DFT results

Calculations on the Cu(111)/Si-terminated 3C-SiC(111) coincidence interface containing Ru (most favorable segregation site, 1 solute per 0.72 nm², supercell with 13:9 surface cells, rotation angle 13.9°, in-plane strains in SiC of -1.4% and -1.4%) with r2SCAN (remark: an idealized interface, with no sites tried inside the SiC) yield a shortest Ru-C distance from the solute of 2.33 Å, a shortest Ru-Si distance from the solute of 2.44 Å, a shortest Ru-Cu distance from the solute of 2.58 Å, a Bader charge of the Ru solute of -0.37 e, a Hirshfeld magnetic moment of the Ru solute of 0.00 μB and a Voronoi volume of the Ru solute of 12.5 Å³.